Calculated properties

TaNbC (space group P3m1), Sc substituting for Nb (site 1 of 3), 16.7% Sc by PBE → electronic DOS in a window of about ±0.4 eV centered on the Fermi energy 0.467 states/eV per atom